First-principles data

compound & space group & functional & result \\
\hline
Hf$_2$ZrSe$_6$ & P$\bar{3}$m1, trigonal & DFT-PBE & volume per atom 23.6 Å3/atom \\
ZrHfO4 & P21 & DFT (LDA) & effective mass of electrons 1.29 m_e \\